Simulation summary

| Compound | Case | Method | Zr–O distance to the leaving group [Å] | Magnitude of the imaginary vibrational frequency [cm⁻¹] |
|---|---|---|---|---|
| third transition state in the aqueous cleavage of the Zr-O bond of ZrF3-OSi(OH)3 (a cluster model of a silicate of Zr) by H3PO4 | 3 further explicit waters, etchant at 1 mol/L, a path on which the metal first binds the new group; at this point: Zr-O breaks | B3LYP-D4/C-PCM | 2.929 | 70 |